First-principles data

1. Al₂(B₃O₇)(OH) (Pnma, orthorhombic), (011) face, top layer Al, then H, from the bulk band edges: r2SCAN ionisation energy 8.74 eV
2. zinc platinum oxide ZnPt₃O₆ (Cmmm, orthorhombic), (110) face, top layer half a plane of ZnPt, then 2 O, from the bulk band edges: r2SCAN ionisation energy 5.08 eV
3. (001)-oriented carbon dioxide surface (P4₂/mnm, tetragonal), top layer CO₂, then CO₂, from the bulk band edges: r²SCAN+rVV10 ionisation energy 8.61 eV
4. BaB2S4 (Cc), (010) surface, ending in S over Ba, from the bulk band edges: HSE06 ionisation energy 6.18 eV
5. vanadium oxide VO₃ (C2/m, monoclinic), (100) face, top layer O, then O, from the bulk band edges: r²SCAN+rVV10 ionisation energy 6.97 eV
6. rubidium platinum uranium sulfide Rb₂Pt₃US₆ (Fmmm, orthorhombic), (010) face, top layer half a plane of Rb, then Rb, from the bulk band edges: HSE06 ionisation energy 3.92 eV
7. (100)-oriented perovskite potassium nickel trifluoride surface, top layer NiF₂, then KF, from the bulk band edges: r²SCAN+U ionisation energy 7.36 eV
8. MgRu2O8 (P1), (112) surface, ending in half a plane of O over Mg, from the bulk band edges: r²SCAN+rVV10 ionisation energy 5.86 eV
9. (100)-oriented Ge₅Si₁₁ surface (Cm, monoclinic), top layer Ge₂Si₂, then GeSi₃ and Ge₂Si₂, from the bulk band edges: r2SCAN ionisation energy 4.89 eV
10. Sr2NdBiO6 (P21/c), (001) surface, ending in O over 2 Sr, from the bulk band edges: HSE06 (remark: 4f levels left out) ionisation energy 5.45 eV
11. (101)-oriented chalcopyrite copper aluminum ditelluride surface, top layer Te, then Al, from the bulk band edges: r²SCAN+rVV10 ionisation energy 5.00 eV
12. Cu2MgSnTe4 (I-42m), (101) surface, ending in half a plane of Mg over Te, from the bulk band edges: r²SCAN+rVV10 ionisation energy 5.22 eV
13. La6RhGe2S14 (P1), (010) surface, ending in S over S and La, from the bulk band edges: HSE06 ionisation energy 5.24 eV
14. (010)-oriented FeSbS surface (P2₁/c, monoclinic), top layer SbS, then Fe, from the bulk band edges: r2SCAN ionisation energy 5.09 eV
15. strontium manganese tin oxide Sr₃MnSn₂O₉ (P3̄m1, trigonal), (011̄1) face, top layer Sr₃O₃, then MnSn₂O₆, from the bulk band edges: HSE06 ionisation energy 5.14 eV
16. (001)-oriented wolframite indium tantalate surface, top layer O, then O and InTa, from the bulk band edges: r2SCAN ionisation energy 7.56 eV
17. Sr₂Sn intermetallic (Pnma, orthorhombic), (101) face, top layer Sr, then Sn, from the bulk band edges: r2SCAN ionisation energy 3.05 eV
18. (101)-oriented Ba₂Mn₂OSe₂F₂ surface (I4/mmm, tetragonal), top layer MnO, then Ba, from the bulk band edges: r2SCAN ionisation energy 3.05 eV
19. indium aluminum arsenide InAlAs₂ (R3m, rhombohedral), (112̄0) face, top layer InAlAs₂, then InAlAs₂, from the bulk band edges: HSE06 ionisation energy 5.27 eV
20. strontium chromium molybdenum oxide Sr₃Cr₂MoO₉ (P3̄m1, trigonal), (101̄0) face, top layer half a plane of O, then SrCrO, 2 O and SrMoO, from the bulk band edges: HSE06 ionisation energy 6.28 eV
21. rubidium manganese oxide RbMnO₂ (P1̄, triclinic), (100) face, top layer Rb, then Rb and Rb, from the bulk band edges: HSE06 ionisation energy 3.09 eV
22. gallium chromium molybdenum oxide Ga₂CrMoO₆ (C2/c, monoclinic), (110) face, top layer O, then Cr, from the bulk band edges: r²SCAN+U ionisation energy 5.79 eV
23. silver gold fluoride AgAuF₅ (P1̄, triclinic), (010) face, top layer half a plane of Au, then F, from the bulk band edges: r2SCAN ionisation energy 8.38 eV
24. (100)-oriented olivine Mn₂GeS₄ surface, top layer Mn, then 2 S, from the bulk band edges: r2SCAN ionisation energy 5.94 eV